Crystal & Symmetry & Theory & Remark & Result \\
\hline
GaInNSb & Pmm2 & GGA-PBEsol & without LO-TO splitting & top optical phonon 539 cm⁻¹ \\
TiHf$_2$P$_2$O & I4/mmm & GGA-PBEsol & - & density 8.666 g/cm³; mean distance to the nearest neighbour 2.277 Å; lattice constant a 3.566 Å; lattice constant c 14.55 Å; mean distance from the P site to its 6 nearest neighbours 2.565 Å \\